Simulation summary

* gaseous MoCl5(NiPr2)⁻, doublet, anion of: pentachloro(diisopropylamido)molybdenum: ωB97X-D3(BJ) maximum Hirshfeld spin population ρs(Cl) 0.07, Hirshfeld spin population of the diisopropylamide ligand -0.19